Computed values

With GGA-PBEsol, we obtain for KCd2InTe4 [I-42m] a directional harmonic mean hole mass ⟨1/mh*⟩⁻¹ of 0.315 m_e, an elastic tensor component C11 of 41.99 GPa, an elastic tensor component C12 of 29.20 GPa, an elastic tensor component C13 of 27.08 GPa, an elastic tensor component C33 of 26.43 GPa and an elastic tensor component C44 of -0.61 GPa.

Calculations on AgHg2InS4 [I-42m, no. 121] with r²SCAN+SOC (remark: doubtful: the gap is so narrow that the bands may be inverted) yield a directional harmonic mean hole mass ⟨1/mh*⟩⁻¹ of 0.126 m_e.

Calculations on H4Li3NaSe4 [C2, no. 5] with TASK yield a directional harmonic mean hole mass ⟨1/mh*⟩⁻¹ of 1.280 m_e.

Calculations on Al3AsP2 [Pmm2, no. 25] with HLE17 yield a directional harmonic mean hole mass ⟨1/mh*⟩⁻¹ of 0.504 m_e.

With r²SCAN, we obtain for Bi2F8Hg [C2/m, no. 12] a directional harmonic mean hole mass ⟨1/mh*⟩⁻¹ of 1.616 m_e.

With r²SCAN+rVV10, we obtain for BiGeSe3 [P-31m, no. 162] a directional harmonic mean hole mass ⟨1/mh*⟩⁻¹ of 0.405 m_e.

Calculations on K2NaTa3O9 [P-3m1] with optB86b-vdW (remark: doubtful) yield a directional harmonic mean hole mass ⟨1/mh*⟩⁻¹ of 1.526 m_e.

With GGA-PBEsol, we obtain for ClLuSe [F-43m, no. 216] a directional harmonic mean hole mass ⟨1/mh*⟩⁻¹ of 0.576 m_e, a shear modulus (VRH average) of 18.13 GPa, a VRH Young's modulus of 50.04 GPa, an elastic tensor component C11 of 156.3 GPa and an elastic tensor component C12 of 25.90 GPa.

Calculations on AlO6ScY2 [C2/m, no. 12] with r²SCAN yield a directional harmonic mean hole mass ⟨1/mh*⟩⁻¹ of 1.084 m_e and a highest zone-center phonon frequency of the computed cell of 739.1 cm^-1.

With HSE, we obtain for Zn4TaNbN6 [Cm] (remark: doubtful) a directional harmonic mean hole mass ⟨1/mh*⟩⁻¹ of 1.512 m_e.

Calculations on O4SbY [P21/c, no. 14] with mTASK yield a directional harmonic mean hole mass ⟨1/mh*⟩⁻¹ of 2.574 m_e.

With r²SCAN+D3(BJ), we obtain for Cd4HgSTe4 [R3m, no. 160] a directional harmonic mean hole mass ⟨1/mh*⟩⁻¹ of 0.129 m_e.

Calculations on BaHgF4 [P4/mmm] with r²SCAN+D3(BJ) (remark: doubtful) yield a directional harmonic mean hole mass ⟨1/mh*⟩⁻¹ of 2.112 m_e.

With MN15-L, we obtain for HKSn [Ama2, no. 40] a directional harmonic mean hole mass ⟨1/mh*⟩⁻¹ of 0.379 m_e.

With HISS+SOC, we obtain for Bi2Ca5O2 [P4/mmm, no. 123] a directional harmonic mean hole mass ⟨1/mh*⟩⁻¹ of 0.176 m_e, a shear modulus (VRH average) of 35.64 GPa, a VRH Young's modulus of 88.04 GPa, an elastic tensor component C11 of 90.09 GPa, an elastic tensor component C12 of 55.50 GPa and an elastic tensor component C13 of 24.36 GPa.

With r²SCAN, we obtain for Ga5AlP3As3 [P3m1] a directional harmonic mean hole mass ⟨1/mh*⟩⁻¹ of 0.214 m_e.

With optPBE-vdW, we obtain for YInGaAlAs4 [Pm] a directional harmonic mean hole mass ⟨1/mh*⟩⁻¹ of 0.764 m_e.

With GGA-PBEsol, we obtain for Ba2SSe2 [P-1, no. 2] a directional harmonic mean hole mass ⟨1/mh*⟩⁻¹ of 1.028 m_e, a shear modulus (VRH average) of 15.15 GPa, a VRH Young's modulus of 40.28 GPa, a highest zone-center phonon frequency of the computed cell of 249.1 cm^-1, a Hill-averaged Poisson ratio of 0.330 and a longitudinal sound speed in the polycrystalline material of 3.495 km/s.

With r²SCAN+D3(BJ), we obtain for At3Ca2P3Sr4 [C2/m, no. 12] a directional harmonic mean hole mass ⟨1/mh*⟩⁻¹ of 0.707 m_e.

With r²SCAN, we obtain for Ca3O4V [P2/c, no. 13] (remark: doubtful) a directional harmonic mean hole mass ⟨1/mh*⟩⁻¹ of 4.043 m_e.

Calculations on BrHSeTl2 [P21/m, no. 11] with r²SCAN yield a directional harmonic mean hole mass ⟨1/mh*⟩⁻¹ of 0.866 m_e and a highest zone-center phonon frequency of the computed cell of 2342 cm^-1.

With GGA-PBEsol, we obtain for Cl2I4K2Sn [C2/m, no. 12] a directional harmonic mean hole mass ⟨1/mh*⟩⁻¹ of 0.815 m_e.

Calculations on Ga3AlSeTe5 [Cm] with GGA-PBEsol yield a directional harmonic mean hole mass ⟨1/mh*⟩⁻¹ of 0.569 m_e.

With r²SCAN, we obtain for As3Cd2Cs4Mg2P [Fmm2, no. 42] a directional harmonic mean hole mass ⟨1/mh*⟩⁻¹ of 0.581 m_e and a mixing enthalpy with respect to P-4m2 Cs2MgCdP2 and P-4m2 Cs2MgCdAs2 of 1.491 meV per atom.

Calculations on Al4S3Si4Te [Pm, no. 6] with r²SCAN+rVV10 yield a directional harmonic mean hole mass ⟨1/mh*⟩⁻¹ of 0.307 m_e, a highest zone-center phonon frequency of the computed cell of 511.0 cm^-1 and a mixing enthalpy with respect to R-3m AlSiTe and R-3m AlSiS of 11.72 meV per atom.

With GGA-PBEsol, we obtain for BNbO4 [I-4, no. 82] (remark: doubtful) a directional harmonic mean hole mass ⟨1/mh*⟩⁻¹ of 2.062 m_e.

With GGA-PBEsol, we obtain for Ag2Al2CdS8Zn3 [P1, no. 1] a directional harmonic mean hole mass ⟨1/mh*⟩⁻¹ of 0.604 m_e, a shear modulus (VRH average) of 25.21 GPa, a VRH Young's modulus of 67.85 GPa, a highest zone-center phonon frequency of the computed cell of 442.0 cm^-1, a Hill-averaged Poisson ratio of 0.346 and a longitudinal sound speed in the polycrystalline material of 5.040 km/s.

With r²SCAN, we obtain for CFN2Y [Cmcm, no. 63] a directional harmonic mean hole mass ⟨1/mh*⟩⁻¹ of 0.902 m_e, a shear modulus (VRH average) of 54.53 GPa, a VRH Young's modulus of 136.6 GPa, a Hill-averaged Poisson ratio of 0.252 and a longitudinal sound speed in the polycrystalline material of 6.276 km/s.

With r²SCAN+rVV10, we obtain for HgMg2N2 [C2/m, no. 12] (remark: doubtful) a directional harmonic mean hole mass ⟨1/mh*⟩⁻¹ of 1.348 m_e.

With GGA-PBEsol, we obtain for AsBeGe2MgP3 [P1, no. 1] a directional harmonic mean hole mass ⟨1/mh*⟩⁻¹ of 0.269 m_e, a shear modulus (VRH average) of 40.45 GPa, a VRH Young's modulus of 102.7 GPa, a highest zone-center phonon frequency of the computed cell of 532.6 cm^-1, a mixing enthalpy with respect to I-4 MgBeGe2P4 and I-4 MgBeGe2As4 of 2.09 meV per atom and a Hill-averaged Poisson ratio of 0.270.

Calculations on AsBr6KLi2 [R-3, no. 148] with GAM yield a directional harmonic mean hole mass ⟨1/mh*⟩⁻¹ of 2.385 m_e.

With optB86b-vdW, we obtain for CaNNbO2 [P4mm, no. 99] (remark: doubtful) a directional harmonic mean hole mass ⟨1/mh*⟩⁻¹ of 0.595 m_e.